Calculated properties

Within r²SCAN+rVV10, the reaction O-H* + SiHMe(OEt)2 → O-SiHMe(OEt)* + EtOH (first ligand exchange) on hydroxylated α-Al2O3(0001), with 15.3 bridging OH per nm² (1.37 nm² cell) is found to have an E_HOMO − E_vac of the slab after the reaction step with any gaseous product removed of -5.61 eV, a lowest unoccupied orbital energy of the slab on the vacuum scale after the step, once any gaseous product has left of -0.55 eV and a change in slab dipole per cell along the outward normal from before to after the step, once any volatile product has left of -0.03 e Å.
The reaction O-H* + Ti(NEtMe)4 → O-Ti(NEtMe)3* + HNEtMe (first ligand exchange) on α-cristobalite SiO2(101) at a hydroxyl coverage of 4.9 nm⁻² (one OH per silanol Si) (computational cell spanning 1.63 nm^2) was studied in r²SCAN+rVV10, where its highest occupied level of the slab relative to the vacuum level before the reaction equals -8.31 eV, its pre-reaction slab LUMO (vs. vacuum) equals -1.60 eV, its E_HOMO − E_vac of the slab after the reaction step with any gaseous product removed equals -5.14 eV and its lowest unoccupied orbital energy of the slab on the vacuum scale after the step, once any gaseous product has left equals -1.98 eV.
The etch step H2O2(g) → H2O (near the surface, with no covalent bond to it) + O (on a further Si), with the surface's Si-Si parted, and Si-H formed (the first reaction of H2O2 near the Si-Si back bond of (*Si)3Si(OH)) on Si(111), with one H on each top Si atom (1.15 nm² cell) was studied in r²SCAN+rVV10 (remark: its k-points omit Γ, so the gap may be too wide), where its highest occupied level of the slab relative to the vacuum level before reaction equals -4.98 eV and its E_LUMO (slab, before reaction, vs. vacuum) equals -3.56 eV.